reaction RhCp(CO)2* → RhCp(CO)* + CO* on Rh(211) precovered with 7.9 O per nm², periodic surface cell of 1.78 square nanometres / harmonic transition-state theory on rev-vdW-DF2 (remark: this method missed its lab check on clean surfaces' barriers; the layer rearranges into a higher form than its reference, and a lower one may exist; an adsorbate's ring lies on the surface, and has nearly left its metal; the barrier may be too high, as the path starts above the reactants' lowest state; may be too fast, as any rise to the separated fragments isn't counted) / log₁₀ of the forward rate constant kf (s⁻¹) at 200 °C 7.5 / log₁₀ of the forward rate constant kf (s⁻¹) at 300 °C 8.4 / log₁₀ of the forward rate constant kf (s⁻¹) at 400 °C 9.1